First-principles data

With RPA@r²SCAN, we obtain for LiCuS (space group F-43m) an energy of formation of -0.9 eV/atom. With AM05, we obtain for AgInSb (space group Ima2) (remark: doubtful: it includes the strain energy of another functional's geometry) an energy of formation of 0.0 eV/atom. With RPA@r²SCAN, we obtain for Ga2O (space group P63mc) an energy of formation of -0.8 eV/atom. Measurements on Ga2O (phase not stated) find a formation enthalpy of -84.3 kcal/mol (298 K). With SCAN, we obtain for Ca2AuN (space group R-3m) (remark: doubtful: it includes the strain energy of another functional's geometry) an energy of formation of -1.0 eV/atom. Calculations on YTiRh₂ (space group P4/mmm) with PET-OMat-S (machine-learned potential) yield an energy of formation of -0.8 eV/atom. With SOGGA, we obtain for V₂W₂CN₃ (space group Pmm2) an energy of formation of -0.7 eV/atom. Calculations on ZnInGe3 (space group Cm) with DFT-HSE06 yield an energy of formation of 0.2 eV/atom. With DFT-HSE06, we obtain for InAl₄Sb₃As₂ (space group I-4m2) an energy of formation of -0.4 eV/atom. With DFT-r2SCAN, we obtain for MnFe2Ni3 (space group P2/m) (remark: doubtful: it relaxed to a cell whose proportions differ from the given one's by over 8%) an energy of formation of -0.1 eV/atom. With BEEF-vdW, we obtain for MgNbZn₂ (space group Fm-3m) an energy of formation of 0.1 eV/atom. Calculations on HfTaZnGa (space group I-4m2) with DFT-HSE06 yield an energy of formation of -0.2 eV/atom. With DFT-PBEsol, we obtain for ScCo2Sn (space group Fm-3m) an energy of formation of -0.4 eV/atom. Calculations on YNi₂Zn (space group R-3m) with DFT-PBEsol yield an energy of formation of -0.4 eV/atom. With SevenNet-0 (machine-learned potential), we obtain for Cu₄Si₂S₄TeSe (space group Cm) an energy of formation of -0.4 eV/atom. Calculations on Ba₄MnZn₃Ge₄ (space group I-42m) with MS2 (remark: doubtful: it includes the strain energy of another functional's geometry) yield an energy of formation of -0.5 eV/atom. With RPA@r²SCAN, we obtain for BeC2 (space group P42/mnm) an energy of formation of 0.7 eV/atom. With DFT-HSE06, we obtain for Sc₆Al₂O (space group Fm-3m) an energy of formation of -0.9 eV/atom. With DFT-r2SCAN, we obtain for GaAl₃PAs₃ (space group Cm) an energy of formation of -0.6 eV/atom. With DFT-PBEsol, we obtain for CsSbS2 (space group R3m) an energy of formation of -0.7 eV/atom. With DFT-r2SCAN, we obtain for CdZn5S5Se (space group P3m1) an energy of formation of -0.9 eV/atom. Calculations on CaSrSTe (space group R3m) with RPA@r²SCAN yield an energy of formation of -2.2 eV/atom. With DFT (LDA), we obtain for Rb₂HfBr₄I₂ (space group C2/m) (remark: doubtful: it includes the strain energy of another functional's geometry) an energy of formation of -1.8 eV/atom. With DFT (LDA), we obtain for PtAl₄Si (space group R-3m) (remark: doubtful: it includes the strain energy of another functional's geometry) an energy of formation of -0.5 eV/atom. Calculations on PbAl₄Sb₄S (space group R3m) with DFT-HSE06 yield an energy of formation of -0.3 eV/atom. With mBEEF, we obtain for RbAlBr₆ (space group P1) an energy of formation of -1.3 eV/atom. Calculations on TeO₃ (tellurium trioxide) (space group R-3c) with RPA@r²SCAN yield an energy of formation of -1.0 eV/atom. In experiments on it, the formation enthalpy is -83.6 kcal/mol. Calculations on Ca₂NiAuIn₄ (space group Amm2) with DFT (LDA) (remark: doubtful: it includes the strain energy of another functional's geometry) yield an energy of formation of -0.5 eV/atom. Calculations on TiSe₃ (titanium triselenide) (space group Cmcm) with rVV10 yield an energy of formation of -0.8 eV/atom. Calculations on reidite (zirconium silicate) (space group I4₁/a) with DFT (LDA) yield an energy of formation of -3.5 eV/atom. As measured, ZrSiO4 (phase not stated) has a formation enthalpy of -2036 kJ/mol, or -3.517 eV/atom (298 K). Calculations on Zn₅S₂SeTe₂ (space group I-4m2) with r²SCAN+SOC (remark: doubtful: it includes the strain energy of another functional's geometry) yield an energy of formation of -0.7 eV/atom. Calculations on HfZrB₄ (space group Pmmm) with PET-OMAD-S (machine-learned potential) yield an energy of formation of -1.1 eV/atom. Calculations on CSi11 (space group P-4m2) with DFT-r2SCAN yield an energy of formation of 0.1 eV/atom.